Computed values

When NbW3S3Se5 [P3m1] (+2% biaxial strain in the (0001) plane) is calculated with GFN1-xTB (tight binding) (remark: doubtful: it relaxed to a cell whose proportions differ from the given one's by over 8%), the density of states within about 0.4 eV of the Fermi energy is 0.340 states/eV per atom, the E(ε) − E(0) is 8.433 meV/atom and the average in-plane stress (tensile positive) is 3.618 GPa. When rhombohedral Ag1 Co3 Ni2 Sb6 [R-3, No. 148] is calculated with r2SCAN, the density of states within about 0.4 eV of the Fermi energy is 0.598 states/eV per atom. When tetragonal Bi1 Te1 [P4/mmm, No. 123] is calculated with MS1, the density of states within about 0.4 eV of the Fermi energy is 0.479 states/eV per atom and the E − E_rocksalt is -2.71 meV/atom. We ran HISS on rhombohedral Ni5 Sn1 [R32, No. 155] (spin-restricted) and found that its density of states within about 0.4 eV of the Fermi energy is 0.663 states/eV per atom and its total energy relative to the FM-initialised calculation is 390.5 meV per Ni atom.